Calculated properties

r²SCAN+rVV10 gives PuCsP2S7 in P2_1/c, monoclinic a saturation magnetisation μ_0M_s of 0.20 T.

DFT-r2SCAN predicts that Al3CoSc4 in P4/mmm, tetragonal has a saturation magnetisation μ_0M_s of 0.056 T and a spin polarization at EF of 24 %.

DFT-r2SCAN predicts that Ti2NbCo9 in R-3m has a saturation magnetisation μ_0M_s of 0.87 T and a spin polarization at EF of -42 %.

r²SCAN+U gives CoEu2BaO5 in Immm, orthorhombic a saturation magnetisation μ_0M_s of 1.35 T and a spin polarization at EF of 100 %.

r²SCAN+rVV10 gives Cs2NpO2Cl4 in C2/m a saturation magnetisation μ_0M_s of 0.046 T.

DFT-r2SCAN gives Gd2RhAu in Amm2 a saturation magnetisation μ_0M_s of 1.87 T and a spin polarization at EF of 7 %.

DFT-r2SCAN predicts that Pt12Pd3Mo in P4/mmm, tetragonal has a saturation magnetisation μ_0M_s of 0.042 T and a spin polarization at EF of -17 %.

DFT-r2SCAN predicts that Ti2PdAl3 in P63/mmc has a saturation magnetisation μ_0M_s of 0.32 T and a spin polarization at EF of -28 %.

DFT-r2SCAN gives Na3MnV2Se6 in C2/m a saturation magnetisation μ_0M_s of 0.37 T and a spin polarization at EF of 100 %.

DFT-r2SCAN predicts that Ir3Ni13 in Amm2, orthorhombic has a saturation magnetisation μ_0M_s of 0.77 T and a spin polarization at EF of -56 %.

DFT-r2SCAN predicts that U3Li3S8 in R-3m, rhombohedral has a saturation magnetisation μ_0M_s of 0.17 T and a spin polarization at EF of 100 %.

DFT-r2SCAN predicts that Eu3B2O6F3 in C2/c, monoclinic has a saturation magnetisation μ_0M_s of 1.27 T.